Within DFT-r2SCAN, missing O atom near the interface of amorphous Y$_{2}$O$_{3}$ with amorphous SiO$_{2}$ (site with 1 Si and 3 Y neighbors in amorphous Y$_{2}$O$_{3}$, 0.7 Å away from interface 1) (remark: one site in one model; a nearby site is lower; a lower state of another sort isn't counted; the same calculation in HSE06 missed its lab check) is found to have a (+1/0) charge transition level above the VBM of amorphous Y$_{2}$O$_{3}$ of 1.75 eV.